tetragonal NbRuSr2O6 (space group P4/mmm)
functional: PW91
remark: doubtful
spin polarisation near the Fermi level: -47.25 %

trigonal AlMoTiC (space group P-3m1), at 6 GPa
functional: r²SCAN
density of states within about 0.2 eV of the Fermi level: 0.288 states/eV per atom